First-principles data

Crystal  Symmetry  System  Functional  Remark  Result
wurtzite GaN  P6₃mc, #186  Si_{Ga}-V_{Ga} associate, net spin 2 μB at charge 0 and 1 μB at charge -1  DFT-r2SCAN  the spin is unsure; from an extrapolated curve; such barriers missed their lab check, and real ones can be far lower  classical electron capture barrier at charge 0 from the configuration coordinate diagram 1.19 eV
hexagonal HfB₂  P6/mmm, #191  K dissolved, rich limits set by the pure elements or spontaneous vacancies, ignoring other compounds  optB86b-vdW on r2SCAN geometries  the same calculation in r2SCAN missed its lab check; may not be converged with the cell's size; this route is in doubt  activation energy for Hf-vacancy-mediated diffusion at equilibrium under Hf-rich conditions, referenced to the most stable site 10.60 eV; equilibrium activation energy Q for diffusion via Hf vacancies in the B-rich limit, measured from its lowest-energy site 7.48 eV